MoK$_2$O$_4$ (Fd$\bar{3}$m)
functional: r2SCAN
magnetization M: 0.00 Bohr magnetons per atom

MnSr$_2$Na$_2$Te$_4$ (P4$_2$/mmc)
functional: r2SCAN
magnetization M: 0.00 Bohr magnetons per atom

NaLi2AlH6 (P1)
functional: r2SCAN
magnetization M: 0.00 Bohr magnetons per atom

CaB$_4$O$_7$ (Pnma)
functional: r2SCAN
magnetization M: 0.00 Bohr magnetons per atom

NaPaF6 (P42/m)
functional: r2SCAN
magnetization M: 0.00 Bohr magnetons per atom

CuTiSi (Pnma)
functional: r2SCAN
magnetization M: 0.00 Bohr magnetons per atom

PdRhMn$_2$ (Fm$\bar{3}$m)
functional: r2SCAN
remark: the magnetic order is undecided
magnetization M: 2.31 Bohr magnetons per atom

Y$_3$SbSe$_3$ (Pm$\bar{3}$m)
functional: r2SCAN
magnetization M: 0.00 Bohr magnetons per atom

Cu4TiS4 (I-42m)
functional: r2SCANh
magnetization M: 0.00 Bohr magnetons per atom

Mn$_3$Li$_2$F$_{12}$ (P$\bar{1}$)
functional: r2SCAN+U
magnetization M: 0.65 Bohr magnetons per atom

CoCdF$_6$ (R$\bar{3}$)
functional: r2SCAN+U
remark: the magnetic order is undecided
magnetization M: 0.00 Bohr magnetons per atom

Ni$_3$ZnMg$_2$O$_6$ (Pmmm)
functional: r2SCAN
magnetization M: 0.00 Bohr magnetons per atom

TiKF$_3$ (R$\bar{3}$c)
functional: r2SCAN+U
remark: the magnetic order is undecided
magnetization M: 0.00 Bohr magnetons per atom

BaGd2PtO5 (P4/mbm)
functional: PBE
magnetization M: 0.00 Bohr magnetons per atom

AuCuO$_2$ (C2/m)
functional: PBE
magnetization M: 0.06 Bohr magnetons per atom

Pb3IF5 (Amm2)
functional: optB86b-vdW
magnetization M: 0.00 Bohr magnetons per atom

MoFeMg$_2$O$_6$ (R3)
functional: r2SCAN+U
magnetization M: 0.40 Bohr magnetons per atom

LuTlS$_2$ (R$\bar{3}$m)
functional: r2SCAN+rVV10
magnetization M: 0.00 Bohr magnetons per atom

ZrTeI (F$\bar{4}$3m)
functional: r2SCAN+rVV10
magnetization M: 0.00 Bohr magnetons per atom

SnO (I4$_1$/a)
functional: PBE
magnetization M: 0.00 Bohr magnetons per atom

VO (P3m1)
functional: r2SCAN+U
magnetization M: 0.00 Bohr magnetons per atom

ordered ThTe$_{0.5}$Se$_{2.5}$ (Pm)
functional: r2SCAN+rVV10
magnetization M: 0.00 Bohr magnetons per atom

PbF$_4$ (P$\bar{1}$)
functional: PBE
magnetization M: 0.00 Bohr magnetons per atom

BeIrHf (P$\bar{6}$2m)
functional: PBEsol
magnetization M: 0.00 Bohr magnetons per atom

TaInS$_2$ (P$\bar{3}$m1)
functional: r2SCAN+rVV10
magnetization M: 0.00 Bohr magnetons per atom

Th$_3$Co$_2$Te$_4$ (I$\bar{4}$2d)
functional: PBE
magnetization M: 0.00 Bohr magnetons per atom

Gd2UO3N2 (R-3m)
functional: r2SCAN
magnetization M: 0.00 Bohr magnetons per atom

AgBa$_3$Si$_5$ (P$\bar{6}$2m)
functional: r2SCAN
magnetization M: 0.00 Bohr magnetons per atom

BPO$_4$ (C222$_1$)
functional: r2SCAN
magnetization M: 0.00 Bohr magnetons per atom

Co5H (C2/c)
functional: r2SCAN
magnetization M: 1.42 Bohr magnetons per atom

V$_7$K$_4$O$_{16}$ (Cm)
functional: r2SCAN+U
remark: the magnetic order is undecided
magnetization M: 0.11 Bohr magnetons per atom

BiNi$_3$ (I4/mmm)
functional: r2SCAN
magnetization M: 0.00 Bohr magnetons per atom